DFT results

When FeCo7Rh2 [P-1] is calculated with r²SCAN, the volume is 11.8 Å³ per atom.
When Sr2VF6 [P21/c] is calculated with r2SCAN+U, the volume is 15.1 Å³ per atom.
When C10H10MnN8O6 [P-1] is calculated with r2SCAN+rVV10, the volume is 9.7 Å³ per atom.
When Sr2Ag4In3Sn [P-4m2] is calculated with r²SCAN, the volume is 25.6 Å³ per atom.
We ran r²SCAN on Mg2Ag3Ga [Cmmm] and found that its volume is 17.4 Å³ per atom.
When Cs4La3PuO8 [R-3m] is calculated with r²SCAN, the volume is 20.9 Å³ per atom.
When Y2MgSe3 [I4/mmm] is calculated with r²SCAN, the volume is 23.0 Å³ per atom.
We ran r²SCAN on SrAuSi3 [I4mm] and found that its volume is 19.4 Å³ per atom.
We ran r²SCAN on SrCo2AsP [I4mm] and found that its volume is 17.3 Å³ per atom.
We ran r2SCAN+U+rVV10 on Rb3NaTi2Cl9 [Cm] and found that its volume is 26.2 Å³ per atom.
When Sc5Ir2Ga5 [Immm] is calculated with r²SCAN, the volume is 18.0 Å³ per atom.
We ran r²SCAN on Ba3Pb(SO4)4 [Pm] and found that its volume is 14.2 Å³ per atom.
When VNi4Pd2 [P1] is calculated with r²SCAN, the volume is 12.1 Å³ per atom.
We ran r²SCAN on CoPd6Zn5 [Immm] and found that its volume is 13.9 Å³ per atom.
We ran r²SCAN on Ba2IrPd3Sb4 [P-4m2] and found that its volume is 24.3 Å³ per atom.
When Ba2CoRhO6 [I4/mmm] is calculated with r2SCAN+U, the volume is 12.8 Å³ per atom.
We ran r²SCAN on Ba2Pt4In3Ge [P-4m2] and found that its volume is 23.7 Å³ per atom.
We ran r²SCAN on V4CN [C2/m] and found that its volume is 10.6 Å³ per atom.
When Y3CuGa3Ge2 [P-62m] is calculated with r²SCAN, the volume is 19.6 Å³ per atom.
When Hf2Ir [Fd-3m] is calculated with r²SCAN, the volume is 19.6 Å³ per atom.
When FeCuSb [P4/nmm] is calculated with r²SCAN, the volume is 15.9 Å³ per atom.
We ran r²SCAN on Ti4Ta2C3S3 [C2/c] and found that its volume is 12.8 Å³ per atom.
When Rb2Zn3GeP4 [C222] is calculated with r²SCAN, the volume is 23.0 Å³ per atom.
When LiNd6O4(BO3)3F2 [C2/c] is calculated with r²SCAN, the volume is 13.2 Å³ per atom.